Computed values

cubic yttria, point defect La_i, minimum-energy geometry along the jump path by hybrid DFT (HSE06) (remark: not checked against measurements) → relaxation volume (charge +3, Fermi level at the valence band top) 18.1 Å³, relaxation volume (charge +3, Fermi level at the conduction band bottom) 32.0 Å³
amorphous Ga-Zn-O with Ga:Zn = 1:5, Zn atom (bonded to 4 O; 3.09 Å from the defect) at an O vacancy holding one H (charge -1; as H on metal; the missing O was bonded to 4 Zn; nearest metals Zn at 1.6 Å, Zn at 1.8 Å, Zn at 2.1 Å, Zn at 2.3 Å and Zn at 3.1 Å) by DFT (r2SCAN) (remark: not checked against measurements; a learned potential made the glass; it may ionize in a larger cell; metals trap two of the electrons, and in HSE06 such forms are almost never as stable as charge +1; without the cell's charged background, about 0.2 eV higher per unit of positive charge; with the core hole its sign may differ) → initial-state Zn 1s binding-energy shift (relative to its element's mean in the defect-free film) 0.55 eV, initial-state Zn 1s binding-energy shift (relative to the same atom without the defect) -0.01 eV
ruthenium aluminide (Pm-3m, #221), brittle cleavage along a (110) sheet of Al solutes occupying Ru lattice sites, 1 Al per 4 primitive cells of the plane (1.99 nm⁻²), neutral simulation cell, cut across the 2.11 Å gap between planes, mixed Ru/Al outer layer on both faces by DFT (r2SCAN) (remark: r2SCAN probably overstates the clean faces' magnetism) → traction (at a rigid opening of 0.25 Å) 25.5 GPa, traction (at a rigid opening of 0.45 Å) 32.7 GPa, traction (at a rigid opening of 0.55 Å) 33.4 GPa, traction (at a rigid opening of 0.65 Å) 32.8 GPa, traction (at a rigid opening of 0.9 Å) 28.0 GPa, traction (at a rigid opening of 1.4 Å) 16.0 GPa
monoclinic ZrO2, space group P21/c, doped with zinc (3.12% of cation sites) and containing 1.56% compensating oxygen vacancies, +2% biaxial strain relative to the polar phase's (001) plane, lowest-energy orientation for this phase, one Zr31ZnO63 SQS cell by r²SCAN+rVV10 → mean Born effective charge of Zn 2.47 e, mean Born effective charge of Zr 5.27 e, mean Born effective charge of O -2.63 e
Zn2SiO4 (amorphous), reaction Zn-O + H2 → Zn-H + H-O of one molecule with one Zn-O bond, one representative 2.07 Å Zn–O bond, attacked Zn bonded to 5 O, leaving O bonded to 1 Si and 3 Zn at 96°, 117° and 121° to the bond, product state by r²SCAN+rVV10 (remark: a learned potential made the glass; other bonds change too; reducing the cations instead may be far more favourable) → Bader charge of the attacked Zn 1.26 e, Bader charge of the leaving O -1.50 e, Bader charge of the molecule's attacking H -0.41 e, Bader charge of the transferred H 0.65 e
N2H4 adsorbate on Ir(100) by RPBE//rev-vdW-DF2 (remark: the same calculation in rev-vdW-DF2 missed its lab check) → adsorption energy (negative if bound) -1.03 eV, formation energy (against NH3(g) and H2(g)) 0.98 eV
rhombohedral LAO, F_O–V_La, most stable geometry for each charge state by hybrid DFT (HSE06) (remark: rough, as the host's stress is far from linear; not checked against measurements) → change in formation energy at a hydrostatic volume change of -1.5% (charge -2, Fermi level at the valence band top) -14 meV, change in formation energy at a hydrostatic volume change of +1.5% (charge -2, Fermi level at the valence band top) 6 meV, change in formation energy at +2% biaxial strain in the (001) plane (charge -2, Fermi level at the valence band top) -101 meV, change in formation energy at -1% strain under uniaxial stress along [100] in the most favourable orientation (charge -2, Fermi level at the valence band top) -172 meV
Ti2CN (I41/amd, #141), B at a vacancy trap on the C sublattice by r²SCAN+rVV10 on rescaled r²SCAN geometries (remark: not checked against measurements; the lone vacancy reconstructs, with one N atom moved from its own site to a site of C) → log10 of the vacancies per host atom needed to trap half of the B (100 °C) -54.5, log10 of the vacancies per host atom needed to trap half of the B (400 °C) -29.9, log10 of the vacancies per host atom needed to trap half of the B (800 °C) -18.5
amorphous In-Zn-O with In:Zn = 5:1, In atom (bonded to 6 O; 3.55 Å from the defect) at an O vacancy (charge +2; the missing O was bonded to 3 In; nearest metals In at 2.3 Å, In at 2.5 Å, In at 3.0 Å, In at 3.6 Å and In at 3.7 Å) by LAK on r²SCAN geometries (remark: such values missed their lab check, which had only other elements; a learned potential made the glass; includes a lasting rearrangement of the glass; the sign means little, as η is near 1) → quadrupole coupling C_Q of ¹¹⁵In -168 MHz
OH-terminated α-cristobalite SiO2(101) bearing 4.9 single Si–OH groups per square nanometer, surface O atom (bonded to Si, and to Si of the adsorbate; 0.3 Å below the adsorbate-free surface's top heavy atom) beside the adsorbed product of the step O-SiMe2Cl* + O3 → O-SiMeCl(OOOMe)* (earlier: SiMe2Cl2 binds at O-H and loses Cl as HCl), adsorbed at an areal density of 0.61/nm² by r²SCAN on r²SCAN+rVV10 geometries (remark: the product may have lower forms) → Bader charge of O (ground state) -1.63 e, Bader charge of O (with the core hole, counting its charge) -0.91 e
zinc blende gallium(III) arsenide, S_As–V_Ga, charge -2, atom: Ga with 1 S at 2.37 Å and 3 As at 2.45 to 2.46 Å, 2.4 Å from the defect by HSE06 ΔSCF on r²SCAN geometries (remark: such values missed their lab check, which had only other elements; one k-point can split like atoms by about 0.3 eV) → core-level Ga 2p binding-energy shift (relative to the perfect crystal) -0.10 eV
Cl-terminated Si0.5Ge0.5(100)-(2×1) (one Cl per dimer atom), one impact of a neutral 15 eV Ar atom, normal incidence, aimed 0.1 Å from the highest Si atom, on a line passing 0.64 Å from an Cl 1.9 Å above the top and 0.10 Å from an Si at the top, slab at 0 K by r²SCAN molecular dynamics (remark: one trajectory, not a mean) → greatest depth of the Ar (below the host's highest atom, negative above it) -2.80 Å, closest approach of the projectile to any Cl atom 1.83 Å, closest approach of the projectile to any Ge atom 3.20 Å, closest approach of the projectile to any Si atom 3.28 Å, greatest recoil energy of any of the slab's Si atoms 2.30 eV, greatest recoil energy of any of the slab's Ge atoms 1.03 eV